Computed values

PBEsol ΔSCF on r2SCAN+rVV10 geometries gives a C atom (bonded to F and 2 C, and to Ir of the surface; one of 2 alike) of intact adsorbed hexafluorobutadiene on O-covered Ir(111) (0.25 ML, fcc sites, 2×2) (0.98 nm⁻² coverage) (remark: not checked against measurements; at best metastable, as a reacted form is lower; a bond of the surface opens) a core-level C 1s binding-energy shift (relative to C bonded to 2 C and F in gaseous C4F6, after adding the adsorbate-free surface's work function) of -2.04 eV.
r2SCAN ΔSCF on r2SCAN+rVV10 geometries gives a C atom (in C2H6ClSi; bonded to 3 H and Si; one of 2 alike) of reacted SiMe2Cl2 (split into C2H6ClSi (on O and Ru) and Cl (on Ru)) on Ru(0001)-(2×2) with 0.25 ML of O in hcp sites (0.99 nm⁻² coverage) (remark: not checked against measurements; other products may be lower; the hole is probably overscreened in this small cell) a core-level C 1s binding-energy shift (relative to C bonded to 3 H and Si in gaseous SiMe2Cl2, after adding the adsorbate-free surface's work function) of -0.87 eV and a final-state (screening) part of the C 1s shift (relative to C bonded to 3 H and Si in gaseous SiMe2Cl2, after adding the adsorbate-free surface's work function) of -1.56 eV.
PBEsol ΔSCF on HSE06 geometries gives a C atom (bonded to 4 Si at 1.79 to 1.86 Å; 2.7 Å from the defect's centre; 1.6 Å into the 4H-SiC from the interface at the Si face (0001) of 4H-SiC) at interstitial H (charge 0; spin moment 1 μB; 0.6 Å into the amorphous SiO2 from the interface at the Si face (0001) of 4H-SiC) in a stack of SiO₂ on the basal planes of 4H-SiC (remark: atoms' shifts narrowly missed their lab check; one small model of the interface; the mean of any spin-split line) a core-level C 1s binding-energy shift (relative to the same atom without the defect) of 0.61 eV.
r2SCAN ΔSCF on r2SCAN+rVV10 geometries gives a C atom (bonded to 3 H and Ga, and to Ni of the surface) of intact adsorbed GaMe3 on bare NiSi(010), in the setting Pnma, whose b is the shortest axis (coverage 0.89 per nm²) (remark: not checked against measurements; the thin slab distorts; the surface is metastable, as it has a lower form; at best metastable, as a reacted form is lower) a core-level C 1s binding-energy shift (relative to C bonded to 3 H and Ga in gaseous GaMe3, after adding the adsorbate-free surface's work function) of -1.49 eV, an initial-state part of the C 1s shift (relative to C bonded to 3 H and Ga in gaseous GaMe3, after adding the adsorbate-free surface's work function) of 1.13 eV and a final-state (screening) part of the C 1s shift (relative to C bonded to 3 H and Ga in gaseous GaMe3, after adding the adsorbate-free surface's work function) of -2.62 eV.
PBEsol ΔSCF on r2SCAN+rVV10 geometries predicts that a C atom (in C11H13Hf; bonded to 3 H and Hf) of reacted HfCp2Me2 (split into C11H13Hf (on O) and CH3 (on Si)) on dehydrated a-SiO₂ surface carrying free OH groups (1.4 per nm²) alongside strained, exposed Si atoms (0.69 nm⁻² coverage) (remark: not checked against measurements; one small patch, and a learned potential made the glass; the surface is metastable, as it has a lower form; other products may be lower) has a core-level C 1s binding-energy shift (relative to C bonded to 3 H and Hf in gaseous HfCp2Me2) of 0.10 eV.
HSE06 ΔSCF on r2SCAN+rVV10 geometries gives a C atom (in C2H5Zn; bonded to 3 H and C) of reacted ZnEt2 (split into C2H5Zn (on O) and C2H5 (on Al)) on Al₂O₃ (amorphous, 7.2 surface OH per nm²) (0.45 nm⁻² coverage) (remark: not checked against measurements; one small patch, and a learned potential made the glass; the surface is metastable, as it has a lower form; other products may be lower) a core-level C 1s binding-energy shift (relative to C bonded to 3 H and C in gaseous ZnEt2) of -0.86 eV.
r2SCAN ΔSCF on r2SCAN+rVV10 geometries predicts that a C atom (in C5MoO5; bonded to O and Mo; one of 5 alike) of reacted Mo(CO)6 (split into C5MoO5 (on Si) and CO (on Si)) on Si(100)-p(2×2) (clean, buckled dimers) (0.85 nm⁻² coverage) (remark: not checked against measurements; other products may be lower; less sure, as electrons probably drifted into a level that the hole pulls down) has a core-level C 1s binding-energy shift (relative to C bonded to O and Mo in gaseous hexacarbonylmolybdenum) of -1.58 eV and a final-state (screening) part of the C 1s shift (relative to C bonded to O and Mo in gaseous hexacarbonylmolybdenum) of -1.74 eV.
PBEsol ΔSCF on r2SCAN+rVV10 geometries gives a C atom (in C2H8NSi; bonded to 3 H and N; one of 2 alike) of reacted SiH3(NMe2) (split into C2H8NSi (on Mo and O) and H (on Mo)) on Mo(110)-(2×1) with 0.5 ML of O in threefold hollow sites (0.89 nm⁻² coverage) (remark: not checked against measurements; other products may be lower) a core-level C 1s binding-energy shift (relative to C bonded to 3 H and N in gaseous SiH3(NMe2), after adding the adsorbate-free surface's work function) of -0.68 eV.
PBEsol ΔSCF on r2SCAN+rVV10 geometries gives a C atom (bonded to 2 H, C and S) of intact adsorbed EtSH on amorphous InGaZnO4 with 6.9 OH per nm² (coverage 0.86 per nm²) (remark: not checked against measurements; one small patch, and a learned potential made the glass; the surface is metastable, as it has a lower form) a core-level C 1s binding-energy shift (relative to C bonded to 2 H, C and S in gaseous EtSH) of -0.88 eV.
HSE06 ΔSCF on r2SCAN+rVV10 geometries gives a C atom (bonded to 3 H and N; one of 3 alike) of intact adsorbed NMe3 on HfO₂ (amorphous, 6.7 surface OH per nm²) (0.84 nm⁻² coverage) (remark: not checked against measurements; one small patch, and a learned potential made the glass) a core-level C 1s binding-energy shift (relative to C bonded to 3 H and N in gaseous NMe3) of -0.88 eV.
r2SCAN ΔSCF predicts that the (Al_Si + C_N) complex in β-silicon nitride (charge 0, on the N site with 3 Si at 1.73 Å, atom: C with 1 N at 1.72 Å, 2 Si at 1.86 Å and 1 Al at 1.98 Å, part of the defect) (remark: such values missed their lab check) has a core-level C 1s binding-energy shift (relative to C on Si's site at charge 0) of -5.70 eV, an initial-state part of the C 1s shift (relative to C on Si's site at charge 0) of -5.45 eV and a final-state (screening) part of the C 1s shift (relative to C on Si's site at charge 0) of -0.25 eV.
PBEsol ΔSCF on r2SCAN+rVV10 geometries predicts that a C atom (bonded to H, 2 C and Ru; one of 4 alike) of intact adsorbed tricarbonyl(1,3-cyclohexadiene)ruthenium on bare Cu(111) surface (1.14 nm⁻² coverage) (remark: not checked against measurements; at best metastable, as a reacted form is lower; a charge-transfer final state, so the main line may lie higher) has a core-level C 1s binding-energy shift (relative to C bonded to H, 2 C and Ru in gaseous Ru(chd)(CO)3, 1.43, 1.51 and 2.22 Å from its heavy neighbours, after adding the adsorbate-free surface's work function) of -0.53 eV.
PBEsol ΔSCF on r2SCAN+rVV10 geometries gives a C atom (bonded to 2 H and O, and to Si of the surface) of intact adsorbed HCHO on Si-terminated bare CoSi₂(111) surface (outermost trilayer Si-Co-Si) (0.91 nm⁻² coverage) (remark: not checked against measurements) a core-level C 1s binding-energy shift (relative to C bonded to 2 H and O in gaseous HCHO, after adding the adsorbate-free surface's work function) of -4.29 eV.
PBEsol ΔSCF on r2SCAN+rVV10 geometries gives a C atom (bonded to 3 C and Ru; one of 3 alike) of intact adsorbed (2,4-dimethylpentadienyl)(ethylcyclopentadienyl)ruthenium on bare W(110) surface (0.88 nm⁻² coverage) (remark: not checked against measurements; partly dissociated, with a bond stretched by over 18%) a core-level C 1s binding-energy shift (relative to C bonded to 3 C and Ru in gaseous Ru(EtCp)(dmpd), 1.43, 1.43, 1.50 and 2.15 Å from its heavy neighbours, after adding the adsorbate-free surface's work function) of -0.34 eV.
RPBE ΔSCF on r2SCAN+rVV10 geometries gives a C atom (bonded to 2 F and C, and to Rh of the surface; one of 2 alike) of intact adsorbed hexafluorobutadiene on bare Rh(111) surface (1.01 nm⁻² coverage) (remark: not checked against measurements) a core-level C 1s binding-energy shift (relative to C bonded to 2 F and C in gaseous C4F6, after adding the adsorbate-free surface's work function) of -3.59 eV.
HSE06 ΔSCF on r2SCAN geometries gives a Nb_C center in cubic diamond (carbon) (charge +1, atom: C with 3 C at 1.53 Å and 1 Nb at 2.11 Å, 2.1 Å from the defect) (remark: such values missed their lab check) a core-level C 1s binding-energy shift (relative to the perfect crystal) of -0.89 eV.
PBEsol ΔSCF on r2SCAN+rVV10 geometries predicts that a C atom (bonded to H, 2 C and Ru; one of 3 alike) of intact adsorbed (2,4-dimethylpentadienyl)(ethylcyclopentadienyl)ruthenium on pristine RuAl(110) (1.00 nm⁻² coverage) (remark: not checked against measurements; partly dissociated, with a bond stretched by over 18%) has a core-level C 1s binding-energy shift (relative to C bonded to H, 2 C and Ru in gaseous Ru(EtCp)(dmpd), 1.43, 1.43 and 2.20 Å from its heavy neighbours, after adding the adsorbate-free surface's work function) of -1.07 eV.
HSE06 ΔSCF on r2SCAN+rVV10 geometries gives a C atom (bonded to 2 H, C and S) of intact adsorbed EtSH on OH-terminated m-ZrO₂(1̄11) (4.5 bridging OH nm⁻²) (0.75 nm⁻² coverage) (remark: not checked against measurements; at best metastable, as a reacted form is lower) a core-level C 1s binding-energy shift (relative to C bonded to 2 H, C and S in gaseous EtSH) of -1.08 eV.
RPBE ΔSCF on r2SCAN+rVV10 geometries predicts that a C atom (in C3H5O2; bonded to 3 H and C) of reacted EtCOOH (split into C3H5O2 (on Ta) and H (on Ta)) on adsorbate-free cubic-phase TaN(100) with structural distortion (0.65 nm⁻² coverage) (remark: not checked against measurements; the thin slab distorts; the surface is metastable, as it has a lower form; the slab is probably too thin, so it may be 0.4 eV off; other products may be lower; the hole is probably overscreened in this small cell; a charge-transfer final state, so the main line may lie higher) has a core-level C 1s binding-energy shift (relative to C bonded to 3 H and C in gaseous EtCOOH, after adding the adsorbate-free surface's work function) of -1.48 eV.
PBEsol ΔSCF on r2SCAN geometries predicts that the (P_C + v_C) complex in 4H-silicon carbide (4H polytype, charge -1, on the C site with 4 Si at 1.88 to 1.90 Å, atom: C with 4 Si at 1.84 to 2.29 Å, 3.0 Å from the defect) (remark: such values missed their lab check) has a core-level C 1s binding-energy shift (relative to the same site in the perfect crystal) of -1.06 eV and a core-level C 1s binding-energy shift (relative to the mean over C's sites in the perfect crystal) of -1.08 eV.